DFT results

PBEsol, from the optical spectrum gives HfRh$_{2}$Cd (Fm$\bar{3}$m) (wavelength: 633, thickness: 10) a conduction-electron plasma energy of 3.31 eV.

r2SCAN, from the optical spectrum predicts that ScZrSi4 (Amm2) has a conduction-electron plasma energy of 4.18 eV.

r2SCAN+rVV10, from the optical spectrum gives PbZrBr$_{2}$ (P$\bar{3}$m1) a conduction-electron plasma energy of 4.48 eV.

r2SCAN, from the optical spectrum predicts that Mg$_{2}$AuAl$_{3}$ (P6$_{3}$/mmc) has a conduction-electron plasma energy of 5.09 eV.

r2SCAN, from the optical spectrum gives PaWBeB (P2$_{1}$2$_{1}$2$_{1}$) (wavelength: 633, thickness: 10) a conduction-electron plasma energy of 2.09 eV.

r2SCAN, from the optical spectrum predicts that BaSrPt (Pnma) has a conduction-electron plasma energy of 1.72 eV.

r2SCAN, from the optical spectrum gives K$_{3}$SrNiGe (P4/nmm) a conduction-electron plasma energy of 2.81 eV.

r2SCAN+rVV10, from the optical spectrum predicts that Na$_{2}$Cu$_{2}$S$_{2}$Br (R$\bar{3}$m) has a conduction-electron plasma energy of 2.07 eV.

r2SCAN, from the optical spectrum predicts that Pt$_{3}$CuGa$_{8}$ (Pm$\bar{3}$m) has a conduction-electron plasma energy of 7.38 eV.

r2SCAN+rVV10, from the optical spectrum gives BaZnI (P$\bar{3}$m1) a conduction-electron plasma energy of 3.05 eV.

r2SCAN+rVV10, from the optical spectrum predicts that AcTeSe (P4bm) has a conduction-electron plasma energy of 2.44 eV.

r2SCAN, from the optical spectrum gives Y$_{5}$HfCu$_{6}$Si$_{6}$ (P$\bar{3}$1m) a conduction-electron plasma energy of 3.06 eV.

r2SCAN+rVV10, from the optical spectrum gives BaHg$_{2}$Tl$_{7}$ (P4/mmm) a conduction-electron plasma energy of 5.30 eV.

r2SCAN+rVV10, from the optical spectrum gives BaNbN$_{2}$ (P4/nmm) a conduction-electron plasma energy of 3.46 eV.

PBEsol, from the optical spectrum gives CaMg$_{3}$B$_{4}$ (P$\bar{6}$m2) (wavelength: 633, thickness: 10) a conduction-electron plasma energy of 4.51 eV.

r2SCAN+rVV10, from the optical spectrum gives RbTa$_{2}$O$_{2}$Cl$_{4}$ (Pmm2) a conduction-electron plasma energy of 2.41 eV.

r2SCAN, from the optical spectrum predicts that LiNiGe (P4/nmm) (wavelength: 633, thickness: 10) has a conduction-electron plasma energy of 5.12 eV.

r2SCAN+rVV10, from the optical spectrum gives CrB-type ScSi (Cmcm) a conduction-electron plasma energy of 4.03 eV.

r2SCAN, from the optical spectrum gives Ir$_{3}$O$_{6}$(O$_{2}$) (P2/m) a conduction-electron plasma energy of 1.98 eV.

r2SCAN, from the optical spectrum gives Sr$_{4}$Pt$_{3}$ (P4/mmm) a conduction-electron plasma energy of 2.16 eV.

r2SCAN, from the optical spectrum gives LuNiSn$_{4}$ (Cmcm) a conduction-electron plasma energy of 4.31 eV.

r2SCAN, from the optical spectrum gives MgZnP2 (P4/mmm) a conduction-electron plasma energy of 6.58 eV.

r2SCAN, from the optical spectrum predicts that SrPdIn4 (Cmcm) has a conduction-electron plasma energy of 5.01 eV.

r2SCAN, from the optical spectrum gives NaLi$_{2}$Ge (Fm$\bar{3}$m) a conduction-electron plasma energy of 4.93 eV.

PBEsol, from the optical spectrum gives LuPtSi (P-6m2) (wavelength: 633, thickness: 10) a conduction-electron plasma energy of 5.35 eV.

r2SCAN+rVV10, from the optical spectrum predicts that Na$_{2}$Ta$_{3}$O$_{6}$ (P6$_{3}$22) has a conduction-electron plasma energy of 2.17 eV.

r2SCAN, from the optical spectrum predicts that Na7Pd3As2 (P-3m1) has a conduction-electron plasma energy of 3.09 eV.

r2SCAN+rVV10, from the optical spectrum gives LiBaBi$_{2}$Br (P4/nmm) a conduction-electron plasma energy of 5.94 eV.

PBEsol, from the optical spectrum gives Mg$_{2}$PdAg (Fm$\bar{3}$m) (wavelength: 633, thickness: 10) a conduction-electron plasma energy of 8.16 eV.

r2SCAN, from the optical spectrum gives SrAgBr (P4/nmm) a conduction-electron plasma energy of 2.28 eV.

r2SCAN+rVV10, from the optical spectrum predicts that LiBiNb2S4 (R-3m) has a conduction-electron plasma energy of 4.02 eV.

r2SCAN, from the optical spectrum gives SrCu$_{2}$In (R$\bar{3}$m) a conduction-electron plasma energy of 5.71 eV.